Computed values

Task: estimate the a mean-field microkinetic model on r²SCAN+rVV10//rev-vdW-DF2 (worse than guessing on published processes) result for NbSi$_{2}$ thermal ALD (substrate: Si-terminated NbSi$_{2}$(10$\bar{1}$2), first pulse: Nb(N(CH$_{3}$)$_{2}$)5, second pulse: SiH$_{3}$N(CH$_{3}$)$_{2}$) (doses: 10 Pa for 2 s then 100 Pa for 10 s, with 5 s purges) (remark: this model missed its lab check; growth from the precursor alone may be false; the model has no sink for the precursor's carbon, so any that stays limits growth; saturation is unsure, as dense layers rebuild the surface; no growth of NbSi2, with solid Si3N4 favoured; that may be false, as this functional puts deposition too far uphill).
Answer: net Nb atom uptake per ALD cycle at 100 °C 0.00 atoms/nm² and net Si atom uptake per ALD cycle at 100 °C 0.00 atoms/nm²